## Ti4BN3 [Pm-3m]
r²SCAN+SOC results
density of states within about 0.2 eV of the Fermi level: 0.344 states/eV per atom